Computed values

- bare (111)-oriented copper surface, surface Cu atom (bonded to 9 Cu, and to C of the adsorbate; 0.1 Å above the adsorbate-free surface's top heavy atom; one of 2 alike) beside reacted MgCp2 (split into C5H5Mg (on Cu) and C5H5 (on Cu)), coverage 1.14 per nm²: r2SCAN on r2SCAN+rVV10 geometries (remark: other products may be lower) ground-state QTAIM charge of Cu 0.12 e, QTAIM charge of Cu in the presence of the core hole, including the hole's charge 0.61 e